CuSnO2 (space group P4mm)
functional: GGA-PBEsol
remark: doubtful: it includes the strain energy of another functional's geometry
ΔEf: -0.84 eV per atom